Task: estimate the r2SCAN+rVV10 result for amorphous Si0.53Al0.47O0.81N0.64 (remark: a learned potential made the glass).
Answer: density 2.930 g/cm³, Young's modulus 173 GPa, mean coordination of the cations 4.17, mean bond length 1.765 Å and formation energy -2.18 eV/atom